Calculated properties

Cd6 S2 Se1 Te3 (P1, no. 1) / DFT (PBEsol) / B_0: 49 GPa
Ga7As6P (I-4m2) / DFT-LDA / average electron effective mass: 0.03 m₀
MnP-type PtGe (Pnma), +1.5% biaxial strain in the (100) plane / SevenNet-0 (machine-learned potential) (remark: without LO-TO splitting) / highest Γ-point phonon frequency: 192 cm⁻¹
Mg2 S3 Te1 Zn2 (P3m1, no. 156) / r2SCAN meta-GGA / mean atomic volume: 23.4 A^3/atom
Ca1 Sn2 (P3̄m1, no. 164), uniaxial [112̄0] strain of +4.5% / LAK / elastic strain energy: 5.852 meV atom⁻¹ / σ_uniaxial (tensile > 0): 1.375 GPa
Ge2 Pb1 Si8 Sn1 (P1, no. 1), +1.2% biaxial strain parallel to (010) / r2SCAN meta-GGA / elastic strain energy: 3.407 meV atom⁻¹ / ⟨σ_∥⟩ (tension positive): 1.955 GPa
Li1 Lu2 O6 Ru1 (P2₁/c, no. 14), uniaxial [010] strain of -2.4% / DFT (PBEsol) (remark: without LO-TO splitting) / highest Γ-point phonon frequency: 680 cm⁻¹
molybdenum dioxydifluoride (MoO₂F₂) (Pmc2₁, no. 26) / vdW-DF2 / highest Γ-point phonon frequency of the simulation cell: 954.9 cm⁻¹
S4 Ti1 V1 (P2/m, no. 10), fixed HfVS₄ cell / rVV10 / avg. NN distance r_NN: 2.439 angstrom / average of the 6 shortest interatomic distances from the Ti site: 2.466 angstrom
Ta1 W1 (Cmmm, no. 65) / MS-B86bl / average DOS within approximately ±0.2 eV of the Fermi level: 0.723 states/eV per atom / average electron speed at the Fermi level: 6.649 10⁵ m/s
CuRhSe2 (R-3m) / DFT (PBEsol) / mean atomic volume: 16.6 A^3/atom
Mo1 Nb2 Ni3 Ru3 W3 (P1̄, no. 2) / r2SCAN meta-GGA / highest Γ-point phonon frequency of the simulation cell: 253.7 cm⁻¹ / energy of mixing ΔE_mix (reference states: WMoRuNi and WNbRuNi, both in space group Pmmm): -4.697 meV atom⁻¹
LuCuSe2 (C2/m) / r2SCAN meta-GGA / Voigt–Reuss–Hill shear modulus: 32.94 GPa / E_VRH: 83.30 GPa / polycrystalline Poisson's ratio ν (Hill average): 0.264 / longitudinal sound velocity v_l (polycrystalline): 3.730 km/s / transverse sound velocity v_t of the polycrystalline aggregate: 2.111 km/s
titanium (Ti) (P6/mmm, no. 191) / HSE06 hybrid DFT / average DOS within approximately ±0.4 eV of the Fermi level: 0.638 states/eV per atom
F1 H3 K4 (I4/mmm, no. 139) / r²SCAN+SOC / mean atomic volume: 21.4 A^3/atom
Mg1 O4 Sc2 (Cmcm, no. 63) / DFT (PBEsol) (remark: without LO-TO splitting) / highest Γ-point phonon frequency: 665 cm⁻¹